(11-20) surface of α-AlF3, reaction AlCl2* + F* + SiCl4(g) → AlCl3* + SiFCl3(g) at a top Al atom (originally bonded to 5 F), 1.39 nm² cell
functional: RPBE//r2SCAN+rVV10
remark: not checked against measurements; a state may be metastable
ligand uptake energy (negative = exothermic): 0.64 eV

bare amorphous HfO2, reaction Hf(CF3COO)* + CF3COOH(g) → Hf(CF3COO)2* + H* (on O) at a top Hf atom (originally bonded to 5 O), 1.19 nm² cell
functional: HSE06-D3(BJ)//r2SCAN+rVV10
remark: not checked against measurements; a state may be metastable; one patch of a glass that a learned potential made
ligand uptake energy (negative = exothermic): -2.11 eV

surface-fluorinated α-Al2O3(0001), 10.2 F nm⁻², reaction Al(C2H5)* + F* + Zn(C2H5)2(g) → Al(C2H5)2* + ZnF(C2H5)(g) at a top Al atom (originally bonded to 3 F and 3 O), in a rebuilt form of the surface, 1.37 nm² cell
functional: ωB97M-V//r2SCAN+rVV10
remark: not checked against measurements; a state may be metastable; the starting site has a lower form; the surface has many rebuilt forms, and lower ones may exist
ligand uptake energy (negative = exothermic): 1.71 eV